At the r2SCAN level, the Mössbauer signal from 121Sb nuclei in La2SbS5Br (Pnma, #62) shows an isomer shift against InSb (Sb) of -4.21 mm/s, a quadrupole coupling (Sb) of 12.27 mm/s, a field gradient Vzz (Sb) of -28.0 ×10²¹ V/m² and a field gradient's asymmetry (Sb) of 0.77.

According to r2SCAN+rVV10, Y2InP (R-3m) has a plasma frequency of 3.89 eV, a rms Fermi velocity of 6.03 ×10⁵ m/s, a resistivity times mean free path of 20.3 ×10⁻¹⁶ Ω m², a lowest plasma frequency of 3.02 eV, a highest plasma frequency of 4.26 eV and a resistivity times mean free path along best axis of 17.8 ×10⁻¹⁶ Ω m².

According to HSE06, CaWO4 (I41/a) has a calculated least direct gap of 5.70 eV, a calculated band gap with spin-orbit coupling of 5.67 eV and a calculated least direct gap with spin-orbit coupling of 5.67 eV.

At the r2SCAN level, SrPt2InSi (P4/nmm, #129) shows an elastic constant (C11) of 146 GPa, an elastic constant (C12) of 75.0 GPa, an elastic constant (C13) of 103 GPa, an elastic constant (C33) of 148 GPa, an elastic constant (C44) of 37.5 GPa and an elastic constant (C66) of 21.2 GPa.